{"formula": "Fe", "sg": "Im3̄m", "case": "(100) cleavage with Si replacing Fe atoms at the fracture plane, Si areal density 3.22 nm⁻², i.e. 1 per 4 in-plane primitive cells, uncharged cell, interlayer spacing 1.39 Å at the cut", "xc": "PBEsol", "remark": "not checked against measurements", "change in the rigid work of separation per Si atom (from the pure crystal's) [eV]": -0.56, "peak traction (in rigid separation) [GPa]": 39.2, "relative change in the peak traction (from the pure crystal's) [%]": -4.5}